Calculated properties

monoclinic LaAlTa$_2$O$_8$ (space group P2/m, #10)
functional: r²SCAN
hole effective mass (harmonic mean over directions): 2.246 m_e